According to PBEsol, Pb on Si's site in beta-Si3N4 (P63/m) (neutral) (remark: its small supercell probably lowers the symmetry) has a lead–nitrogen distance for the 3 closest nitrogen neighbors of 2.04 angstrom, a longitudinal force constant ΦL(Pb–N) for the 3 N atoms nearest to Pb of 15.7 eV/Å², a 4th shortest Pb–N interatomic distance of 2.07 angstrom and a spring constant along the line from lead to the 4th closest nitrogen atom of 13.9 eV/Å².

At the HSE06 level, substitutional lead on the gallium site in gallium(III) nitride (defect charge of -1) shows a lead–nitrogen distance for the 3 closest nitrogen neighbors of 2.26 angstrom, a longitudinal force constant ΦL(Pb–N) for the 3 N atoms nearest to Pb of 8.0 eV/Å², a 4th shortest Pb–N interatomic distance of 2.60 angstrom and a spring constant along the line from lead to the 4th closest nitrogen atom of 2.1 eV/Å².